{"formula": "manganese at the coincidence-lattice interface between Cu(111) and the C-terminated (1̄1̄1̄) face of cubic 3C-SiC", "case": "areal solute density 1/0.72 nm⁻², commensurate 13:9 surface cells, θ = 13.9°, ε(SiC) = -1.4%, -1.4%", "xc": "RPBE", "remark": "not checked against measurements; an idealized interface, with no sites tried inside the SiC", "solute segregation energy to the lowest-energy site from a substitutional site in bulk Cu (negative if bound) [eV]": -0.61}
{"formula": "substrate-free HfO₂ film 4 cation layers thick, cut parallel to the (001) plane of the non-polar Pbcn crystal", "case": "indices defined for lattice constants 4.9, 5.7, 5.2 Å, nothing adsorbed", "xc": "r²SCAN+rVV10", "remark": "the same calculation in HSE06 missed its lab check; the k-mesh can miss a band edge", "ionisation potential from the bulk valence band maximum averaged over the two faces [eV]": 7.69}